{"formula": "CsAgBeS₂", "sg": "#67", "xc": "PET-MAD corrected by r2SCAN, by classical dynamics", "remark": "an upper limit", "log₁₀ D*_Ag (600 K, perfect crystal, value or upper limit) [log₁₀ of cm²/s]": -7.94, "base-10 logarithm of the silver ion conductivity (or its upper limit) in the pristine crystal at 600 K from molecular dynamics using a DFT-corrected interatomic potential [S/cm]": -2.59}